Calculated properties

PBE predicts that intermetallic FeCoNi in P2/m has an average volume per atom of 11 Å3/atom.